Computed values

crystal, symmetry, functional, result
AmNaP2S6, "P-1, #2", DFT-r2SCAN, μ_0M_s 0.30 T
Bi2K5F12, "C2/m, #12", DFT-r2SCAN, μ_0M_s 0.029 T; spin polarization at EF -17 %
Tl2CrNpSe4, P2/m, r2SCAN+rVV10, μ_0M_s 0.38 T; spin polarization at EF 100 %
Mn12O5F19, "P1, #1", r2SCAN+U, μ_0M_s 1.47 T; spin polarization at EF 100 %
Np2AsSe, "P4/mmm, #123", DFT-r2SCAN, μ_0M_s 0.93 T; spin polarization at EF 51 %
EuRu2GeAs, I4mm, DFT-r2SCAN, μ_0M_s 0.86 T; spin polarization at EF 42 %
FeNi3Ge, C2/c, DFT-r2SCAN, μ_0M_s 0.88 T; spin polarization at EF -23 %
BaAuPuS3, Cmcm, DFT-r2SCAN, μ_0M_s 0.39 T